Calculated properties

Al<sub>2</sub>ZnAs<sub>2</sub>Te [Cmc2<sub>1</sub>, no. 36] (carriers: holes) was studied in HSE06 hybrid DFT, where its minimum effective mass of holes over all directions (HSE06 w/o SOC) equals 0.36 m₀, its HSE06 hole effective mass along the heaviest direction without SOC equals 1.11 m₀, its assured hole DOS mass m<sub>dh</sub> calculated with the HSE06 hybrid functional neglecting spin–orbit coupling equals 0.75 m₀, its N<sub>v</sub>*K* for holes (HSE06 without SOC) equals 1.4, its assured p-type complexity factor (non-SOC HSE06) equals 1.4 and its non-SOC HSE06 minimum direct energy separation between VB and VB−1 near the valence band top equals 0.01 eV.

CaGe [P2<sub>1</sub>/c, no. 14] was studied in r2SCAN meta-GGA, where its V/N equals 24.5 Å3/atom.

Cu<sub>13</sub>Sr<sub>14</sub>As<sub>14</sub> [P-6, no. 174] (NSP calculation) was studied in r2SCAN meta-GGA, where its theoretical density equals 5.51 g/cm3, its cohesive energy per atom equals 3.79 eV atom⁻¹ and its density of states at the Fermi level equals 0.11 per eV per atom.

Si<sub>30</sub>BC<sub>28</sub>N [P3, no. 143] was studied in r2SCAN meta-GGA, where its compression modulus equals 224 GPa.

TaScO<sub>4</sub> [C2/m, no. 12] was studied in HSE06 hybrid DFT, where its calculated lowest direct bandgap equals 5.83 eV.

Within r2SCAN meta-GGA, GaBe<sub>2</sub>Si<sub>2</sub>N<sub>5</sub> [Cc, no. 9] is found to have a calculated band gap of 5.41 eV.

ZrPa<sub>2</sub>KP<sub>4</sub> [R-3m, no. 166] was studied in r2SCAN meta-GGA, where its V/N equals 23.7 Å3/atom.

Within r2SCAN meta-GGA, RuRh [P-3m1] is found to have a V/N of 13.6 Å3/atom.

Within r2SCAN+rVV10, MoB<sub>6</sub>O<sub>12</sub> [R-3, no. 148] is found to have a formation enthalpy of -2.40 eV atom⁻¹.

Within r2SCAN+D4, a (0001) slab of tellurantimony (Sb<sub>2</sub>Te<sub>3</sub>) is found to have a surface energy of 0.13 J m-2.

Within r2SCAN meta-GGA, Pb<sub>2</sub>Si<sub>2</sub>O<sub>7</sub> [C2, no. 5] is found to have a calculated band gap of 1.34 eV.

a (0001)-oriented Ni3Ti-type Pt<sub>3</sub>Hf surface (slab: large) was studied in BEEF-vdW, on RPBE's structures, where its ΔE<sub>ads</sub> of H* (DFT, BEEF-vdW) equals -0.42 eV, its CO adsorption energy (BEEF-vdW) equals -1.43 eV and its difference in adsorption energies (H minus CO) at the BEEF-vdW level equals 1.01 eV.

Within DFT (PBEsol), a (100)-oriented RuSiAsP surface [Pnma, no. 62] is found to have a surface energy of 1.51 J m-2.

Within r2SCAN meta-GGA, BeFe<sub>2</sub>W [Fm-3m, no. 225] is found to have a formation enthalpy of 0.11 eV atom⁻¹.

The neutral Va<sub>O</sub> defect in wakefieldite (VYO<sub>4</sub>) (O-rich conditions) was studied in r2SCAN+rVV10, where its energy of formation equals 5.81 eV.

Au<sub>2</sub>PdCs<sub>2</sub> [Immm, no. 71] was studied in r2SCAN+rVV10, where its formation enthalpy equals -0.21 eV atom⁻¹.

Within r2SCAN meta-GGA, a (001)-oriented FeTa<sub>4</sub>Si surface [P4/mcc, no. 124] is found to have a surface energy of 2.78 J m-2.

Within r2SCAN meta-GGA, Zr<sub>8</sub>Hf<sub>6</sub>N<sub>19</sub> [C2/m, no. 12] is found to have a compression modulus of 195 GPa.

a (100)-oriented RhMoSi<sub>2</sub> surface [P2<sub>1</sub>, no. 4] (slab: large) was studied in r2SCAN meta-GGA, where its r2SCAN-calculated adsorption energy E<sub>ads</sub> for H<sub>2</sub>O equals -0.55 eV, its r2SCAN-calculated adsorption energy E<sub>ads</sub> for NH<sub>3</sub> equals -0.94 eV and its r2SCAN adsorption energy difference (H<sub>2</sub>O minus NH<sub>3</sub>) equals 0.39 eV.

HfPt<sub>3</sub>Ag<sub>2</sub>Se<sub>6</sub> [P-3m1, no. 164] was studied in r2SCAN+rVV10, where its V/N equals 20.8 Å3/atom.

Within r2SCAN+U+rVV10, W<sub>8</sub>Ca<sub>7</sub>TlO<sub>32</sub> [P-4, no. 81] is found to have a magnetization M of 0.00 μB/atom.

Sn<sub>4</sub>Cu<sub>4</sub>Zr<sub>3</sub> [I-42m, no. 121] was studied in r2SCAN meta-GGA, where its formation enthalpy equals -0.32 eV atom⁻¹.

Within r2SCAN meta-GGA, Li2CaSiO4 [I-42m] is found to have a theoretical density of 2.97 g/cm3, a formation energy with respect to competing phases of -19 meV atom⁻¹ and a cohesive energy per atom of 5.57 eV atom⁻¹.

SnBeMg<sub>15</sub>Si<sub>15</sub>As<sub>24</sub>P<sub>8</sub> [P1, no. 1] was studied in r2SCANh, where its formation enthalpy equals -0.44 eV atom⁻¹.